Computed values

Compound & Symmetry & Method & Elastic tensor component C$_{33}$ [GPa] & Elastic tensor component C$_{44}$ [GPa] & Poisson's ratio ν$_H$ in the Hill approximation & Longitudinal wave velocity of the polycrystalline aggregate [km s⁻¹] & Shear sound speed (polycrystalline) [km s⁻¹] & Debye temperature from elastic constants [K] \\
\hline
Sr4N2HBr & R-3m & PBEsol & 73.44 & 27.04 & 0.231 & 4.441 & 2.627 & 311.8 \\